Relaxed structures from a DFT study of interstitial H in amorphous In-Sc oxide (In:Sc = 5:1)

They can include metastable forms and reference structures, such as a clean host or a free molecule. Learned potentials proposed many of the starting structures, and made any amorphous part.

A periodic cell (HIn50O90Sc10, charge +1), relaxed in r2SCAN:
151
Lattice="12.5351 0 0 0 12.5351 0 0 0 12.5351" pbc="T T T"
Sc 11.189 10.644 0.031
In 5.416 11.968 0.101
In 9.028 1.333 0.19
O 9.449 11.802 0.225
O 6.948 0.867 0.314
Sc 10.492 7.47 0.346
O 8.46 3.533 0.437
O 5.726 4.521 0.393
Sc 7.533 5.422 0.425
In 0.985 4.554 0.484
In 4.115 9.265 0.537
O 1.476 1.131 0.569
O 2.002 9.044 0.649
In 1.692 11.509 0.702
In 5.812 2.51 0.774
O 4.235 1.119 0.861
O 2.944 3.568 0.931
O 7.009 7.435 0.942
In 3.956 5.536 1.024
O 9.529 5.794 1.184
H 6.05 7.51 1.253
O 10.041 9.316 1.402
In 8.268 10.491 1.54
O 12.309 11.283 1.54
O 11.804 4.054 1.628
O 4.513 7.549 1.738
O 1.928 5.896 1.809
O 4.887 10.806 1.825
O 11.833 7.375 2.028
O 9.444 1.685 2.222
In 1.337 7.882 2.226
In 2.68 1.679 2.273
Sc 8.549 3.46 2.545
O 7.382 5.143 2.553
O 6.565 2.666 2.753
O 2.247 11.943 2.767
In 10.964 5.712 2.999
In 7.856 7.132 3.08
O 7.956 11.923 3.078
O 7.867 9.185 3.154
O 4.205 5.193 3.293
Sc 10.813 8.876 3.26
Sc 9.869 0.212 3.495
O 0.432 9.301 3.53
In 0.281 11.48 3.528
O 1.649 2.926 3.651
In 12.022 3.048 3.657
In 4.147 11.605 3.722
O 11.847 0.948 3.928
O 3.933 1.323 3.93
O 10.002 3.973 3.86
In 2.141 5.121 3.864
O 9.749 7.176 3.854
O 10.639 10.88 3.876
In 4.523 7.425 3.955
In 7.099 1.186 4.08
In 6.005 4.46 4.098
O 2.354 7.348 4.061
O 0.063 5.18 4.269
O 6.431 6.599 4.519
O 5.096 9.479 4.514
In 7.096 10.439 4.56
O 5.958 12.232 4.912
O 9.008 1.046 5.066
O 7.415 3.15 5.179
In 0.841 8.266 5.3
In 2.882 2.351 5.429
O 11.208 8.587 5.459
O 0.25 11.462 5.625
O 3.571 11.359 5.776
O 11.717 3.026 5.868
In 9.509 3.728 6.001
O 2.26 4.375 5.964
In 10.712 10.536 6.004
O 8.532 10.902 6.012
In 12.146 1.037 6.117
O 5.247 4.516 6.158
O 4.38 7.198 6.176
Sc 0.054 4.934 6.506
O 10.622 5.448 6.48
In 4.276 9.326 6.516
In 6.398 6.528 6.701
In 9.935 7.376 6.717
O 2.07 9.269 6.706
O 1.617 1.19 6.805
O 0.586 6.867 6.763
O 7.896 8.011 6.756
In 5.091 12.452 6.9
O 4.295 1.887 6.952
In 1.854 11.427 6.976
In 8.663 0.443 7.073
O 10.76 12.378 7.068
In 6.534 3.209 7.185
O 7.856 5.012 7.216
In 3.647 5.348 7.298
O 5.968 10.617 7.473
O 9.225 2.435 7.665
O 6.696 1.12 7.765
In 8.032 9.858 7.801
O 10.225 9.4 7.891
In 1.331 8.144 8.328
In 2.883 1.668 8.524
O 4.369 8.919 8.543
O 3.465 11.924 8.511
O 0.158 4.578 8.581
O 0.609 10.932 8.611
O 5.347 5.998 8.666
O 8.745 11.696 8.738
O 2.553 6.458 8.759
O 3.321 3.721 8.94
O 9.696 6.798 8.871
In 11.181 11.622 9.015
O 6.802 3.511 9.322
In 8.177 5.318 9.278
O 11.657 1.064 9.499
Sc 5.393 10.289 9.504
In 10.007 2.284 9.63
In 11.335 5.678 9.649
O 12.272 7.639 9.582
O 7.284 9.485 9.758
In 1.805 4.796 9.911
In 4.101 7.395 9.905
In 10.398 8.6 9.909
In 6.547 1.478 9.971
O 2.22 9.002 10.121
O 9.778 4.256 10.219
In 2.085 11.221 10.154
O 2.142 0.949 10.312
In 5.34 4.575 10.442
O 6.014 12.042 10.49
O 8.517 1.141 10.611
O 10.312 10.594 10.586
In 8.266 11.394 10.804
O 7.136 6.029 10.975
O 4.992 2.502 11.083
O 5.087 8.758 11.249
O 1.149 3.28 11.307
O 3.981 5.834 11.345
In 0.138 1.296 11.351
In 0.992 8.009 11.451
O 9.124 8.032 11.493
Sc 7.17 8.297 11.462
O 0.37 11.61 11.476
O 1.39 6.023 11.559
O 11.294 5.845 11.761
In 3.019 2.13 11.851
O 10.833 2.25 11.906
O 3.414 11.14 11.946
O 11.754 8.791 11.978
O 7.1 10.304 12.373
Sc 10.409 4.217 12.468

A periodic cell (HIn50O90Sc10, charge +1), relaxed in HSE06:
151
Lattice="12.5351 0 0 0 12.5351 0 0 0 12.5351" pbc="T T T"
Sc 11.195 10.651 0.015
In 5.4 11.975 0.108
In 9.013 1.332 0.21
O 9.452 11.806 0.217
O 6.931 0.871 0.348
Sc 10.503 7.48 0.331
O 5.747 4.509 0.422
O 8.488 3.534 0.489
In 1.006 4.581 0.464
Sc 7.559 5.418 0.46
In 4.107 9.257 0.542
O 1.476 1.151 0.561
O 2.015 8.992 0.637
In 1.686 11.542 0.693
O 4.223 1.133 0.841
In 5.799 2.507 0.799
O 2.952 3.578 0.913
O 7.015 7.425 0.942
In 3.98 5.539 1.038
O 9.542 5.817 1.15
H 6.065 7.506 1.253
O 10.056 9.321 1.402
In 8.288 10.482 1.538
O 12.32 11.257 1.532
O 11.834 4.071 1.61
O 1.953 5.891 1.808
O 4.527 7.548 1.753
O 4.849 10.817 1.816
O 11.855 7.373 2.006
In 1.353 7.871 2.228
In 2.669 1.696 2.251
O 9.387 1.657 2.254
Sc 8.536 3.442 2.59
O 7.414 5.146 2.576
O 6.537 2.665 2.789
O 2.223 11.934 2.756
In 10.98 5.714 2.969
In 7.857 7.141 3.097
O 7.803 9.183 3.126
O 7.957 11.9 3.075
Sc 10.845 8.87 3.248
O 4.221 5.192 3.315
Sc 9.86 0.194 3.509
O 0.439 9.283 3.536
In 0.273 11.465 3.519
O 1.643 2.929 3.635
In 12.034 3.054 3.648
In 4.113 11.618 3.72
O 10.039 3.973 3.829
O 9.767 7.19 3.788
O 11.827 0.951 3.919
O 3.879 1.303 3.911
In 2.152 5.122 3.865
O 10.637 10.868 3.877
In 4.53 7.419 3.972
In 7.106 1.162 4.058
In 6.025 4.473 4.124
O 2.36 7.347 4.061
O 0.073 5.177 4.255
O 6.44 6.598 4.533
O 5.1 9.458 4.548
In 7.078 10.438 4.545
O 5.938 12.235 4.886
O 8.968 1 5.072
O 7.502 3.2 5.155
In 0.845 8.267 5.305
In 2.85 2.328 5.416
O 11.202 8.581 5.468
O 0.237 11.45 5.61
O 3.558 11.334 5.77
O 11.708 3.021 5.861
O 2.284 4.366 5.944
In 9.549 3.744 5.984
In 10.691 10.523 6.002
O 8.507 10.873 6.009
In 12.123 1.022 6.091
O 5.305 4.48 6.192
O 4.395 7.174 6.193
Sc 0.052 4.945 6.488
O 10.626 5.471 6.452
In 4.269 9.31 6.533
In 6.401 6.525 6.722
O 0.606 6.859 6.745
O 2.061 9.258 6.726
O 1.572 1.179 6.779
In 9.935 7.386 6.757
O 7.896 7.996 6.799
O 4.225 1.829 6.929
In 5.071 12.449 6.88
In 1.837 11.416 6.964
In 8.645 0.437 7.074
O 10.743 12.37 7.054
In 6.663 3.233 7.2
O 7.882 5.05 7.258
In 3.679 5.286 7.312
O 5.949 10.641 7.492
O 9.189 2.446 7.649
O 6.674 1.143 7.75
In 8.015 9.861 7.806
O 10.198 9.393 7.89
In 1.357 8.088 8.325
In 2.835 1.642 8.497
O 3.424 11.911 8.506
O 0.14 4.61 8.566
O 4.407 8.896 8.552
O 0.593 11.01 8.608
O 5.355 5.97 8.689
O 8.726 11.707 8.733
O 2.588 6.434 8.757
O 3.25 3.687 8.889
O 9.72 6.796 8.891
In 11.177 11.661 9.014
O 6.83 3.511 9.345
In 8.204 5.334 9.308
O 11.607 1.096 9.517
Sc 5.39 10.293 9.509
In 9.952 2.289 9.635
O 12.277 7.646 9.566
In 11.347 5.688 9.673
O 7.278 9.508 9.767
In 1.788 4.779 9.881
In 4.129 7.375 9.904
In 10.416 8.617 9.907
In 6.518 1.481 9.964
O 2.197 9.015 10.093
In 2.062 11.232 10.148
O 9.793 4.252 10.225
O 2.133 0.968 10.308
In 5.404 4.595 10.494
O 5.997 12.051 10.508
O 8.481 1.147 10.625
O 10.316 10.614 10.566
In 8.266 11.402 10.803
O 7.166 6.012 10.998
O 4.989 2.527 11.077
In 0.124 1.322 11.348
O 1.142 3.292 11.305
O 5.09 8.761 11.26
O 4.035 5.851 11.37
In 1.001 8.012 11.437
O 1.411 6.026 11.52
O 9.134 8.056 11.482
Sc 7.181 8.327 11.481
O 0.359 11.645 11.478
In 3.016 2.147 11.833
O 11.312 5.841 11.765
O 10.817 2.244 11.936
O 3.383 11.139 11.95
O 11.763 8.801 11.955
O 7.118 10.31 12.377
Sc 10.421 4.215 12.481

A periodic cell (HIn50O90Sc10, charge -1), relaxed in r2SCAN:
151
Lattice="12.5351 0 0 0 12.5351 0 0 0 12.5351" pbc="T T T"
Sc 11.254 10.631 0.049
O 6.981 0.854 0.146
In 5.442 11.955 0.081
In 9.072 1.323 0.159
O 9.513 11.803 0.237
O 8.424 3.496 0.341
O 5.693 4.532 0.328
Sc 10.436 7.461 0.38
In 0.98 4.548 0.491
Sc 7.508 5.472 0.452
O 1.531 1.206 0.604
O 2.011 9.006 0.602
In 4.139 9.191 0.57
In 5.921 2.525 0.688
In 1.786 11.636 0.751
O 4.316 1.152 0.901
O 7.315 7.429 0.892
O 2.954 3.609 0.953
In 3.945 5.573 1.037
O 9.556 5.631 1.241
O 10.058 9.349 1.386
In 8.278 10.492 1.535
O 11.813 4.019 1.627
O 12.438 11.268 1.554
O 1.862 5.932 1.795
O 4.368 7.523 1.794
O 5.026 10.728 1.752
O 11.806 7.388 2.068
O 9.567 1.725 2.159
In 1.361 7.961 2.272
In 2.889 1.811 2.383
Sc 8.588 3.506 2.457
O 7.282 5.08 2.533
O 6.736 2.588 2.619
O 2.352 12.229 2.878
In 10.929 5.71 3.018
In 7.717 7.14 3.015
O 7.935 11.966 3.035
O 7.977 9.212 3.196
H 2.918 9.556 3.155
O 4.117 5.231 3.282
Sc 10.721 8.865 3.268
Sc 9.825 0.258 3.485
In 0.303 11.51 3.542
In 11.994 3.024 3.644
O 0.342 9.315 3.571
In 3.985 10.971 3.649
O 1.619 2.903 3.699
In 2.059 5.112 3.833
O 9.645 7.147 3.799
O 9.966 3.94 3.88
O 10.621 10.924 3.856
O 11.824 0.934 3.952
O 4.328 2.297 3.957
In 5.81 4.246 4.021
In 4.449 7.368 3.959
In 6.956 1.19 4.087
O 2.251 7.267 4.139
O -0.001 5.153 4.282
O 6.355 6.517 4.48
In 7.108 10.485 4.526
O 5.236 9.361 4.6
O 5.815 12.189 4.81
O 8.925 1.068 5.048
O 7.255 3.085 5.2
In 0.774 8.258 5.32
O 11.117 8.586 5.43
In 2.962 2.545 5.502
O 0.264 11.457 5.633
O 3.572 11.267 5.77
O 11.701 3.02 5.878
In 9.431 3.689 5.977
O 2.174 4.47 6.003
In 10.692 10.553 5.969
O 8.514 10.921 6.012
In 12.19 1.051 6.118
O 5.145 4.509 6.166
O 4.351 7.189 6.197
O 10.55 5.413 6.443
Sc 12.525 4.933 6.512
In 6.382 6.465 6.619
In 4.292 9.286 6.565
In 9.91 7.35 6.697
O 2.051 9.232 6.717
O 1.671 1.217 6.76
O 0.416 6.91 6.819
O 7.87 7.971 6.764
In 5.084 12.408 6.855
O 4.333 1.862 6.994
In 1.863 11.4 6.976
O 10.769 12.39 7.037
In 8.661 0.446 7.065
In 6.399 3.166 7.186
O 7.803 4.951 7.193
In 3.609 5.394 7.32
O 5.971 10.599 7.488
O 9.256 2.413 7.659
O 6.699 1.071 7.76
In 8.028 9.835 7.782
O 10.225 9.401 7.867
In 1.276 8.167 8.351
In 2.881 1.635 8.536
O 3.413 11.938 8.48
O 0.112 4.574 8.591
O 4.363 8.933 8.588
O 0.611 10.908 8.62
O 5.315 5.988 8.68
O 8.788 11.67 8.722
O 2.506 6.483 8.769
O 9.687 6.778 8.838
O 3.262 3.705 8.887
In 11.184 11.627 8.986
In 8.166 5.292 9.245
O 6.776 3.487 9.308
O 11.723 1.057 9.471
In 10.069 2.282 9.605
O 12.244 7.659 9.623
Sc 5.482 10.229 9.56
In 11.321 5.697 9.676
O 7.351 9.463 9.763
In 1.788 4.782 9.898
In 4.083 7.395 9.919
In 10.376 8.612 9.875
In 6.582 1.455 9.98
O 2.202 9 10.136
O 9.775 4.244 10.188
In 2.1 11.206 10.177
O 2.185 0.938 10.348
In 5.363 4.598 10.479
O 5.996 12.024 10.453
O 8.579 1.111 10.559
O 10.381 10.601 10.592
In 8.325 11.372 10.795
O 7.137 6.01 10.95
O 4.987 2.498 11.057
O 1.175 3.274 11.308
O 3.921 5.828 11.331
O 5.118 8.747 11.259
In 0.184 1.293 11.357
O 9.174 8.025 11.44
O 1.303 5.993 11.521
In 0.988 8 11.491
O 0.421 11.628 11.514
Sc 7.207 8.245 11.578
O 11.222 5.853 11.774
In 3.047 2.149 11.893
O 10.87 2.243 11.856
O 11.75 8.761 12.047
O 3.434 11.156 11.983
O 7.164 10.327 12.335
Sc 10.394 4.196 12.457

A periodic cell (HIn50O90Sc10, charge -1), relaxed in HSE06:
151
Lattice="12.5351 0 0 0 12.5351 0 0 0 12.5351" pbc="T T T"
Sc 11.272 10.636 0.037
In 5.423 11.958 0.083
O 6.965 0.852 0.181
In 9.059 1.317 0.174
O 9.528 11.805 0.226
O 8.458 3.495 0.382
O 5.717 4.515 0.358
Sc 10.462 7.466 0.366
In 0.998 4.565 0.481
Sc 7.531 5.461 0.47
O 1.525 1.241 0.602
O 2.037 8.917 0.586
In 4.134 9.171 0.578
In 5.9 2.512 0.71
In 1.788 11.694 0.747
O 4.295 1.157 0.887
O 2.965 3.619 0.933
O 7.314 7.409 0.884
In 3.967 5.574 1.051
O 9.578 5.663 1.209
O 10.081 9.353 1.393
In 8.305 10.491 1.534
O 12.471 11.24 1.55
O 11.829 4.03 1.617
O 4.98 10.734 1.731
O 1.881 5.915 1.803
O 4.389 7.515 1.812
O 11.828 7.379 2.055
O 9.54 1.696 2.178
In 1.371 7.939 2.269
In 2.88 1.828 2.377
Sc 8.578 3.474 2.482
O 6.718 2.582 2.641
O 7.32 5.075 2.551
O 2.346 12.239 2.875
In 10.927 5.711 3.001
In 7.718 7.145 3.004
O 7.945 11.952 3.037
H 2.906 9.554 3.142
O 7.881 9.215 3.154
O 4.13 5.226 3.299
Sc 10.771 8.859 3.258
Sc 9.82 0.244 3.501
In 0.303 11.503 3.535
In 11.997 3.032 3.641
O 0.36 9.299 3.575
In 3.96 10.955 3.649
O 1.606 2.914 3.686
O 9.655 7.175 3.736
In 2.066 5.111 3.835
O 11.814 0.939 3.946
O 9.974 3.941 3.874
O 10.628 10.914 3.858
O 4.289 2.301 3.951
In 5.824 4.256 4.033
In 4.457 7.365 3.97
In 6.965 1.182 4.094
O 2.261 7.266 4.135
O 12.533 5.153 4.269
O 6.363 6.52 4.478
In 7.095 10.489 4.515
O 5.216 9.366 4.619
O 5.82 12.194 4.814
O 8.903 1.036 5.056
O 7.268 3.089 5.199
In 0.792 8.26 5.322
O 11.123 8.582 5.438
In 2.947 2.537 5.497
O 0.266 11.458 5.617
O 3.566 11.254 5.773
O 11.695 3.019 5.874
In 9.452 3.706 5.986
O 2.191 4.47 5.991
In 10.679 10.542 5.967
O 8.499 10.894 6.009
In 12.177 1.045 6.098
O 5.174 4.506 6.184
O 4.369 7.184 6.212
O 10.55 5.439 6.427
Sc 12.521 4.942 6.491
In 6.389 6.457 6.617
In 4.288 9.281 6.584
O 1.647 1.224 6.739
In 9.909 7.366 6.728
O 2.041 9.23 6.738
O 0.452 6.9 6.798
O 7.867 7.955 6.794
In 5.07 12.407 6.848
O 4.307 1.841 6.984
In 1.852 11.398 6.969
O 10.766 12.378 7.022
In 8.655 0.443 7.068
In 6.432 3.169 7.191
O 7.811 4.951 7.21
In 3.626 5.368 7.33
O 5.955 10.613 7.508
O 9.254 2.409 7.649
O 6.689 1.077 7.757
In 8.014 9.835 7.784
O 10.195 9.38 7.862
In 1.298 8.118 8.349
In 2.849 1.623 8.513
O 3.378 11.948 8.472
O 0.09 4.604 8.575
O 4.386 8.918 8.602
O 0.597 10.995 8.616
O 5.32 5.963 8.698
O 8.788 11.676 8.719
O 2.535 6.467 8.779
O 3.199 3.687 8.85
O 9.688 6.771 8.851
In 11.179 11.664 8.987
O 6.775 3.476 9.312
In 8.171 5.29 9.251
O 11.677 1.086 9.488
In 10.019 2.282 9.617
O 12.239 7.657 9.602
Sc 5.486 10.227 9.572
In 11.31 5.7 9.683
O 7.353 9.482 9.769
In 1.756 4.766 9.87
In 4.118 7.375 9.919
In 10.385 8.618 9.872
In 6.555 1.45 9.977
O 2.165 9.024 10.107
O 9.773 4.24 10.186
In 2.072 11.225 10.175
O 2.174 0.965 10.343
In 5.403 4.606 10.518
O 5.973 12.027 10.473
O 8.543 1.109 10.573
O 10.391 10.607 10.574
In 8.336 11.368 10.795
O 7.163 5.984 10.96
O 4.984 2.513 11.059
O 1.16 3.287 11.308
O 5.126 8.755 11.27
In 0.169 1.321 11.352
O 3.991 5.857 11.364
O 9.188 8.039 11.439
O 1.341 5.99 11.498
In 0.998 7.991 11.47
O 0.406 11.672 11.521
Sc 7.223 8.259 11.598
O 11.248 5.846 11.767
In 3.039 2.164 11.881
O 10.849 2.24 11.873
O 11.771 8.77 12.032
O 3.392 11.165 11.983
O 7.192 10.328 12.339
Sc 10.411 4.197 12.47

A periodic cell (HIn50O90Sc10, charge +1), relaxed in r2SCAN:
151
Lattice="12.5351 0 0 0 12.5351 0 0 0 12.5351" pbc="T T T"
Sc 11.225 10.643 0.015
In 5.425 11.942 0.1
In 9.038 1.351 0.177
O 9.504 11.832 0.183
O 6.972 0.821 0.356
O 8.463 3.506 0.387
O 5.704 4.5 0.352
Sc 7.505 5.431 0.388
Sc 10.405 7.459 0.386
In 1.009 4.514 0.507
In 4.122 9.211 0.535
O 1.491 1.104 0.578
O 1.989 9.065 0.648
In 1.705 11.474 0.71
In 5.839 2.491 0.771
O 7.263 7.376 0.848
O 4.258 1.094 0.877
O 2.964 3.547 0.947
In 3.979 5.548 1.056
O 9.569 5.667 1.274
O 9.955 9.338 1.472
In 8.303 10.622 1.489
O 11.826 4.022 1.634
O 12.315 11.253 1.561
O 1.924 5.866 1.819
O 4.305 7.569 1.824
O 4.952 10.739 1.856
O 11.85 7.383 2.057
O 9.416 1.672 2.238
In 1.399 7.864 2.235
In 2.688 1.689 2.276
Sc 8.584 3.515 2.479
O 7.328 5.102 2.524
H 6.309 9.407 2.543
O 6.598 2.659 2.743
O 2.277 11.938 2.759
In 7.755 7.136 2.903
O 7.221 9.257 2.884
In 10.912 5.775 3.068
O 8.016 11.867 3.145
Sc 10.923 8.91 3.228
O 4.2 5.165 3.305
Sc 9.921 0.232 3.516
O 0.521 9.315 3.544
In 0.324 11.492 3.539
O 1.644 2.932 3.664
In 12.016 3.081 3.655
O 9.616 7.357 3.715
In 4.155 11.622 3.736
O 11.876 0.964 3.931
O 3.919 1.33 3.943
O 9.983 4 3.868
In 2.128 5.105 3.87
O 10.676 10.889 3.883
In 4.497 7.405 3.982
In 7.154 1.207 4.077
In 6.011 4.447 4.088
O 2.335 7.297 4.111
O 0.041 5.204 4.277
O 6.437 6.624 4.473
O 5.095 9.497 4.555
In 7.068 10.48 4.642
O 5.968 12.28 4.913
O 9.044 1.046 5.088
O 7.39 3.125 5.209
In 0.853 8.25 5.319
In 2.882 2.367 5.444
O 11.216 8.56 5.407
O 0.269 11.47 5.632
O 3.582 11.377 5.786
O 11.712 3.039 5.868
In 9.483 3.726 6.007
O 2.24 4.388 5.983
In 10.751 10.519 5.998
O 8.564 10.858 5.993
In 12.153 1.054 6.123
O 5.233 4.543 6.139
O 4.392 7.212 6.19
O 10.601 5.465 6.403
Sc 0.035 4.949 6.52
In 4.278 9.335 6.547
In 6.407 6.519 6.671
In 9.942 7.384 6.722
O 7.895 8.01 6.737
O 2.078 9.268 6.72
O 1.622 1.202 6.815
O 0.533 6.892 6.812
In 5.095 12.458 6.92
O 4.314 1.911 6.965
In 1.865 11.434 6.983
In 8.692 0.458 7.09
O 10.782 12.363 7.066
In 6.469 3.201 7.182
O 7.845 4.994 7.203
In 3.639 5.364 7.306
O 5.989 10.608 7.456
O 9.273 2.43 7.68
O 6.714 1.109 7.761
In 8.045 9.843 7.801
O 10.244 9.375 7.854
In 1.318 8.17 8.358
In 2.883 1.671 8.54
O 3.457 11.957 8.498
O 0.143 4.592 8.595
O 4.358 8.949 8.575
O 0.634 10.901 8.621
O 5.327 5.994 8.659
O 8.772 11.679 8.717
O 2.539 6.471 8.765
O 9.702 6.777 8.847
O 3.316 3.723 8.947
In 11.221 11.628 9.016
O 6.777 3.506 9.304
In 8.181 5.293 9.262
O 11.696 1.063 9.497
Sc 5.462 10.251 9.545
In 10.041 2.281 9.648
O 12.262 7.665 9.623
In 11.335 5.691 9.686
O 7.335 9.482 9.767
In 1.806 4.802 9.924
In 4.1 7.394 9.91
In 10.381 8.599 9.881
In 6.556 1.474 9.957
O 9.784 4.25 10.215
O 2.214 8.988 10.163
In 2.12 11.204 10.164
O 2.158 0.925 10.33
In 5.328 4.573 10.453
O 6.019 12.041 10.475
O 8.524 1.13 10.599
O 10.351 10.589 10.57
In 8.287 11.383 10.779
O 7.125 6.009 10.937
O 5.004 2.478 11.083
O 1.176 3.262 11.311
O 3.941 5.83 11.348
O 5.115 8.748 11.25
In 0.162 1.284 11.362
In 0.958 8.003 11.488
O 9.163 8.05 11.452
O 0.388 11.586 11.482
O 1.309 6 11.565
Sc 7.191 8.241 11.559
O 11.207 5.885 11.778
In 3.041 2.109 11.864
O 10.854 2.24 11.896
O 3.446 11.12 11.965
O 11.734 8.767 12.09
O 7.114 10.335 12.362
Sc 10.43 4.215 12.491

A periodic cell (HIn50O90Sc10, charge +1), relaxed in HSE06:
151
Lattice="12.5351 0 0 0 12.5351 0 0 0 12.5351" pbc="T T T"
Sc 11.233 10.649 0
In 5.412 11.948 0.107
In 9.027 1.347 0.188
O 9.503 11.832 0.173
O 6.953 0.836 0.357
O 8.496 3.505 0.436
O 5.732 4.494 0.394
Sc 7.538 5.43 0.422
Sc 10.434 7.466 0.367
In 1.029 4.548 0.488
In 4.118 9.206 0.545
O 1.496 1.122 0.571
O 2.002 9.024 0.642
In 1.704 11.502 0.703
In 5.824 2.49 0.793
O 4.248 1.109 0.859
O 2.97 3.559 0.93
O 7.276 7.37 0.858
In 4.003 5.558 1.068
O 9.591 5.701 1.234
O 9.976 9.343 1.464
In 8.324 10.613 1.487
O 12.325 11.244 1.548
O 11.853 4.035 1.619
O 1.945 5.872 1.818
O 4.332 7.571 1.839
O 4.926 10.751 1.849
O 11.856 7.381 2.051
In 1.394 7.86 2.235
O 9.378 1.637 2.257
In 2.679 1.707 2.256
Sc 8.568 3.473 2.516
H 6.319 9.385 2.54
O 7.372 5.097 2.552
O 6.576 2.65 2.771
O 2.254 11.923 2.753
In 7.758 7.138 2.912
O 7.225 9.256 2.886
In 10.916 5.766 3.038
O 8.007 11.85 3.137
Sc 10.922 8.897 3.23
O 4.21 5.163 3.321
Sc 9.903 0.213 3.533
O 0.507 9.299 3.548
In 0.309 11.476 3.528
O 1.64 2.937 3.649
In 12.026 3.082 3.648
O 9.627 7.346 3.683
In 4.123 11.634 3.733
O 10.007 3.989 3.846
O 11.851 0.965 3.926
O 3.871 1.312 3.925
In 2.133 5.11 3.867
O 10.667 10.879 3.884
In 4.498 7.405 3.994
In 7.147 1.199 4.086
In 6.027 4.465 4.102
O 2.334 7.304 4.104
O 0.043 5.196 4.262
O 6.439 6.626 4.476
O 5.106 9.484 4.581
In 7.048 10.492 4.627
O 5.945 12.284 4.898
O 9.002 1 5.099
O 7.439 3.152 5.199
In 0.854 8.257 5.321
In 2.858 2.351 5.431
O 11.207 8.559 5.42
O 0.255 11.462 5.616
O 3.573 11.354 5.78
O 11.704 3.033 5.862
In 9.51 3.738 6.003
O 2.262 4.382 5.961
In 10.726 10.509 5.999
O 8.537 10.823 5.988
In 12.132 1.042 6.101
O 5.274 4.524 6.163
O 4.403 7.197 6.2
O 10.601 5.48 6.391
Sc 0.031 4.956 6.499
In 4.277 9.324 6.562
In 6.406 6.514 6.683
In 9.932 7.387 6.744
O 2.07 9.26 6.737
O 1.586 1.197 6.786
O 0.559 6.881 6.788
O 7.889 7.988 6.784
O 4.262 1.872 6.943
In 5.073 12.457 6.913
In 1.85 11.426 6.967
In 8.677 0.46 7.104
O 10.769 12.356 7.057
In 6.549 3.22 7.195
O 7.86 5.01 7.232
In 3.66 5.317 7.318
O 5.968 10.63 7.48
O 9.256 2.435 7.672
O 6.693 1.13 7.755
In 8.026 9.843 7.803
O 10.214 9.366 7.853
In 1.341 8.117 8.352
In 2.841 1.655 8.509
O 3.417 11.96 8.486
O 0.124 4.621 8.58
O 4.396 8.925 8.584
O 0.623 10.979 8.615
O 5.334 5.968 8.677
O 8.752 11.684 8.713
O 2.57 6.452 8.768
O 3.245 3.698 8.898
O 9.717 6.774 8.86
In 11.222 11.662 9.015
O 6.796 3.502 9.321
In 8.201 5.301 9.28
O 11.655 1.088 9.518
O 12.263 7.671 9.605
Sc 5.465 10.248 9.559
In 10.002 2.287 9.655
In 11.337 5.701 9.697
O 7.334 9.498 9.778
In 1.781 4.786 9.893
In 4.129 7.376 9.91
In 10.391 8.611 9.874
In 6.534 1.476 9.963
O 2.192 9.008 10.13
O 9.794 4.249 10.218
In 2.1 11.222 10.155
O 2.153 0.95 10.324
In 5.386 4.592 10.498
O 10.357 10.602 10.549
O 6.003 12.045 10.49
O 8.5 1.133 10.605
In 8.288 11.386 10.775
O 7.157 5.987 10.959
O 5.001 2.509 11.08
O 1.168 3.277 11.313
O 5.121 8.75 11.266
In 0.154 1.308 11.362
O 4.011 5.854 11.377
O 9.176 8.06 11.446
O 1.356 6.01 11.533
In 0.974 8.008 11.468
O 0.385 11.619 11.485
Sc 7.207 8.26 11.584
In 3.039 2.129 11.848
O 11.249 5.872 11.777
O 10.841 2.235 11.918
O 3.421 11.121 11.968
O 11.754 8.778 12.068
O 7.131 10.341 12.37
Sc 10.448 4.213 12.503
